Crystal, System, Method, Remark, Trap depth E_c − E_t (2+/0) [eV], Trap level E_t − E_v (2+/0) [eV]
"peroxide-type STH defect (q = +2) in a-InGaZnO₄ (low density, 4.75 g cm⁻³)", mean over sites at the top of the valence band, r2SCAN meta-GGA, "a learned potential made the glass; not checked against measurements, and a related check on crystals missed", 1.74, -0.25